First-principles data

Q: What does HSE06-D3(BJ)//r2SCAN+rVV10 with a CCSD(T) cluster correction give for the etch step (*O)3SiF + HF(g) → (*O)2SiF2 + *OH (HF breaking the Si-O back bond) on amorphous SiO$_2$ surface bearing 1.4 free OH groups per square nanometer (at the Si that starts bonded to F at 1.58, O at 1.62, O at 1.64 and O at 1.66 Å, whose 1.66 Å bond breaks, 1.45 nm² cell) (remark: r2SCAN+rVV10 missed its lab check on barriers; one patch of a glass that a learned potential made; one site of one small amorphous model; the surface is metastable, as it has a lower form)?
A: The activation barrier (from the adsorbed state) is 1.01 eV, the transition-state energy (relative to the separated reactants) is 0.61 eV and the reverse barrier is 2.48 eV.

Q: What does r2SCAN+rVV10 give for the reaction NH3(g) → NH2* + H* (dissociative adsorption) at the two atoms of one dimer (bare Si and bare Si) on otherwise H-covered Si(001)-2×1 (2.36 nm² cell) (remark: this method missed its lab check on barriers)?
A: The activation barrier (from the adsorbed state) is 0.79 eV, the transition-state energy (relative to the separated reactants) is -0.62 eV and the reverse barrier is 1.83 eV.

Task: estimate the r2SCAN+rVV10 result for the etch step (*N)2(*NH)Si(NH2) + HF(g) → (*N)2SiF(NH2)···*NH2 (HF adding across the Si-N back bond (to *NH), with a neighbouring group of the surface as the proton's relay) on amorphous Si3N4 with 4.3 NH2 and 4.3 NH per nm² (at the Si that starts bonded to N at 1.71, N at 1.71, N at 1.81 and N at 1.85 Å, 1.16 nm² cell) (remark: this method missed its lab check on barriers; a higher saddle may lie on the way; its edge-sharing tetrahedra may be unusually reactive; one patch of a glass that a learned potential made; one site of one small amorphous model; the saddle covers only a later part of the step; the surface is metastable, as it has a lower form).
Answer: activation barrier (from the start of the path) 1.55 eV and transition-state energy (relative to the separated reactants) 0.62 eV

Q: What does rev-vdW-DF2//r2SCAN+rVV10 give for the reaction Cl* + GeH4 → H* + GeH3Cl on Si$_{0.5}$Ge$_{0.5}$(100)(2×1) at 1 ML Cl coverage (one Cl on each dimer atom) (1.22 nm² cell) (remark: r2SCAN+rVV10 missed its lab check on barriers; one random arrangement of the alloy)?
A: The activation barrier (from the adsorbed state) is 1.28 eV and the transition-state energy (relative to the separated reactants) is 1.14 eV.